First-principles data

compound; case; functional; remark; quadrupole coupling C_Q of ⁷¹Ga [MHz]; field-gradient asymmetry η
amorphous InGaZnO4; "Ga atom (bonded to 4 O; 3.30 Å from the defect) at interstitial H (charge -1; as H on metal; nearest metals Zn at 1.8 Å, In at 1.8 Å, In at 2.6 Å, In at 3.2 Å and Ga at 3.3 Å)"; DFT (r2SCAN); "such values missed their lab check; a learned potential made the glass; usually not the lowest form at this charge; includes a lasting rearrangement of the glass"; 22.0; 0.49